Calculated properties

Pt₈Ag (P3̄1m, #162); PBEsol; mean density of states in a window of roughly ±0.2 eV centred on EF 1.450 states/eV per atom; arithmetic mean of the Voigt and Reuss shear moduli 74.97 GPa; isotropic Young's modulus in the Voigt–Reuss–Hill (VRH) scheme 205.7 GPa; single-crystal elastic constant C11 381.3 GPa; single-crystal elastic constant C12 217.4 GPa; single-crystal elastic constant C13 202.2 GPa
Cs₂CaI₂Cl₂ (I4/mmm, #139); M06-2X; calculated VBM–CBM gap 6.78 eV
Nb₆WZn (I4/mmm, #139), copper substitutional on zinc (CuZn), sublattice concentration 1/4; PBEsol; substitutional energy 0.26 eV
Sr₄Ca₃Au₂ (C2/m, #12); r2SCAN; mean density of states in a window of roughly ±0.4 eV centred on EF 0.904 states/eV per atom